According to r2SCAN on r2SCAN+rVV10 geometries, an F atom (bonded to C, and to Hf of the surface) of intact adsorbed CHF3 on fluorinated monoclinic HfO2(-111), with 18.3 F per nm² (coverage 0.76 per nm²) (remark: the surface is metastable, as it has a lower form) has a ground-state QTAIM charge of F of -0.68 e, a Bader charge on F in the core-hole state, including the charge of the hole of 0.04 e and an increase in the adsorbate's Bader electron population with the core hole (an overestimate of the charge transfer) of 0.07.